Within LAK, an extra H atom at an interstitial site in a stack of amorphous HfO2 between TiN(001) electrodes (3.2 Å deep in the electrode from interface 1, areal density 8.6×10¹³ cm⁻²) (remark: one site in one model; not checked against measurements) is found to have a defect formation energy at the electrode Fermi level, referenced to H2 molecules of 2.44 eV.
Ti_Zr in a stack of (010)-oriented m-ZrO2 between (001)-oriented TiN electrodes with an O excess of 5.5 nm⁻² (in m-ZrO2, 3.1 Å from the outermost atomic plane of the electrode at interface 1, coordinated by 7 O, 9.2×10¹³ cm⁻²) was studied in r²SCAN (remark: one site in one model; not checked against measurements), where its formation energy at the electrode's Fermi level (against hcp Ti and hcp Zr) equals 1.31 eV.
Within HSE, an O vacancy in a stack of orthorhombic Hf0.5Zr0.5O2 between TiN(111) electrodes (interface #2, 1.4 Å from the electrode's outermost atomic layer, first shell of 2 Hf and 3 Ti, 6.3×10¹³/cm²) (remark: one site in one model; run without spin; not checked against measurements) is found to have a defect formation energy at the electrode Fermi level, referenced to O2 molecules of 5.11 eV, a ΔE_scav for O from this site to an interstitial position in the bulk-like part of the electrode (< 0 favourable) of 6.39 eV, a scavenging energy for moving this site's O into an existing N vacancy in the electrode (negative = favourable) of 0.73 eV and an energy to move O from this site to the nearer interface (negative if favorable) of -0.38 eV.